According to r²SCAN, SrB2O4 in #14 (temp. 300 K) has a median speed (heat carriers along the worst direction) of 2.1 km/s and a median lifetime (heat carriers along the worst direction) of 15 ps. At the r2SCAN+rVV10 level, GeAsS in #52 (temp. 600 K) shows a median speed (heat carriers along the worst direction) of 1.3 km/s and a median lifetime (heat carriers along the worst direction) of 31 ps. At the r2SCAN+rVV10 level, Ag2MnSnTe4 in #121 (remark: may be too low, without LO-TO splitting) shows a highest phonon frequency of 201 cm-1. At the r²SCAN level, Sr3LaNb3O12 in #146 (remark: signs depend on the cell's orientation) shows an ions' part of the Pockels coefficient (r11) of -4.70 pm/V, an ions' part of the Pockels coefficient (r33) of 2.86 pm/V, an ions' part of the Pockels coefficient (r51) of 2.98 pm/V, an ions' part of the Pockels coefficient (r22) of 1.47 pm/V, an ions' part of the Pockels coefficient (r13) of 1.08 pm/V and an ions' part of the Pockels coefficient (r41) of -1.14 pm/V. According to r²SCAN, Pd2In2O7 pyrochlore has a volume of 11.2 Å³/atom. At the r²SCAN level, Ge3Te2Se in #156 (remark: signs depend on the cell's orientation) shows a second-harmonic coefficient (d31) of -1563 pm/V, a second-harmonic coefficient (d22) of 1428 pm/V and a second-harmonic coefficient (d33) of -81.8 pm/V. According to r2SCAN+SOC, holes in Na2BeF4 in P21/c (remark: The holes are so heavy that they may hop rather than move in bands, which the calculation assumes) has a highest power factor over relaxation time (300 K) of 3.8 ×10¹⁰ W/(m K² s), a highest power factor over relaxation time (600 K) of 4.2 ×10¹⁰ W/(m K² s) and a highest power factor over relaxation time (900 K) of 4.0 ×10¹⁰ W/(m K² s). At the r²SCAN level, IrSbP in #14 shows a strongest infrared line of 324 cm-1, a strongest infrared line's intensity of 250 km/mol, a total infrared intensity of 1285 km/mol and a highest polar longitudinal frequency of 429 cm-1. At the HSE level, SrBi2B4O10 in #2 shows an electronic permittivity of 3.47, a refractive index of 1.86, a birefringence of 0.087, a reflectance below the gap of 0.091 and an electronic polarisability of 22.6 Å³ per formula unit. According to HSE06+SOC, pyrite-type PtSb2 in #205 has a undoped Seebeck coefficient with scattering by density of states (300 K) of 95 μV/K, a undoped Seebeck coefficient with scattering by density of states (600 K) of 24 μV/K and a undoped Seebeck coefficient with scattering by density of states (900 K) of 7 μV/K. According to r2SCAN+U+rVV10, KMnBr3 in #62 (temp. 300 K) has a frequency below which heat is carried (50%) of 34 cm-1 and a frequency below which heat is carried (90%) of 98 cm-1. According to r2SCAN+rVV10, TlTbS2 in #166 (temp. 300 K) has a frequency below which heat is carried (50%) of 63 cm-1 and a frequency below which heat is carried (90%) of 129 cm-1. At the r²SCAN level, BeB2C2 in #59 (temp. 300 K) shows a frequency below which heat is carried in 100 nm grains (50%) of 265 cm-1 and a frequency below which heat is carried in 100 nm grains (90%) of 604 cm-1. According to r²SCAN, rock-salt MgSe has a strongest infrared line of 182 cm-1, a strongest infrared line's intensity of 921 km/mol, a total infrared intensity of 921 km/mol and a highest polar longitudinal frequency of 314 cm-1. At the r²SCAN level, kesterite Cu2MgSnSe4 (temp. 300 K) shows a frequency below which heat is carried (50%) of 25 cm-1 and a frequency below which heat is carried (90%) of 63 cm-1. According to HSE06+SOC, hole transport in BaMo2O4(PO4)2 in #14 (remark: The holes are so heavy that they may hop rather than move in bands, which the calculation assumes) has a Seebeck coefficient at 600 K (doping 1e+18 per cm³) of 816 μV/K, a Seebeck coefficient at 600 K (doping 1e+19 per cm³) of 617 μV/K, a Seebeck coefficient at 600 K (doping 1e+20 per cm³) of 419 μV/K and a Seebeck coefficient at 600 K (doping 1e+21 per cm³) of 219 μV/K.